{"compound": "In3Al4As4Sb3", "space_group": "Cm", "system": "neutral In antisite on the Sb site (site 1 of 3), 42-atom supercell, elemental reference states", "method": "vdW-DF-cx", "remark": "doubtful: it includes the strain energy of another functional's geometry", "E_f [eV]": 1.99}
{"compound": "Ba6PdAu2Ag", "space_group": "R3", "method": "DFT-PBEsol", "DOS near EF (about ±0.4 eV) [states/eV per atom]": 0.721}
{"compound": "SrCaSb", "space_group": "I4/mmm", "system": "(100) surface plane, thickness t = 9.7 Å", "method": "r²SCAN+D3(BJ)+SOC", "remark": "doubtful: it includes the strain energy of another functional's geometry", "surface energy σ [J/m2]": 0.79}
{"compound": "MgCo4Ge6", "space_group": "I-42m", "method": "DFT-r2SCAN", "DOS near EF (about ±0.4 eV) [states/eV per atom]": 0.302}
{"compound": "BaBi3", "space_group": "Pm-3m", "method": "DFT-PBEsol", "DOS near EF (about ±0.2 eV) [states/eV per atom]": 0.575}
{"compound": "MoInO4", "space_group": "Cmmm", "method": "DFT-PBEsol", "shear modulus (VRH average) [GPa]": 79.75, "Hill-averaged Young's modulus [GPa]": 210.9, "maximum atom-resolved spin moment [μ_B]": 0.592, "Poisson's ratio from the Hill-averaged bulk and shear moduli": 0.322, "polycrystalline longitudinal elastic wave velocity vl [km/s]": 6.927, "polycrystalline shear wave velocity [km/s]": 3.547}
{"compound": "PdIn", "space_group": "P213", "system": "(001) surface plane, thickness t = 10.4 Å", "method": "DFT-HSE06", "remark": "doubtful: it includes the strain energy of another functional's geometry", "surface energy σ [J/m2]": 0.95}
{"compound": "Si4C3Ge", "space_group": "Pm", "system": "neutral Ge vacancy (site 2 of 2), calculated in a cell of 32 atoms", "method": "SCAN", "DOS near EF (about ±0.4 eV) [states/eV per atom]": 0.104}
{"compound": "BiTeSe4", "space_group": "P-1", "system": "sheet, 2 layers", "method": "HSE06+D3(BJ)", "calculated band-gap energy [eV]": 0.00}
{"compound": "ZrIrCu", "space_group": "Cmcm", "system": "(100) surface, 4.2 Å film", "method": "DFT-HSE06", "calculated band-gap energy [eV]": 0.00}
{"compound": "BeAg2SnS4", "space_group": "I-4", "system": "Ge dopant on a Sn site, 1/4 substitution", "method": "DFT-HSE06", "calculated widest band gap in the vicinity of the Fermi level [eV]": 2.234, "calculated HOMO-LUMO gap [eV]": 2.234}
{"compound": "Mg3NbCo8", "space_group": "P3m1", "method": "DFT-PBEsol", "DOS near EF (about ±0.4 eV) [states/eV per atom]": 1.170, "spin polarization ratio near the Fermi energy [%]": -38.52, "maximum atom-resolved spin moment [μ_B]": 1.264}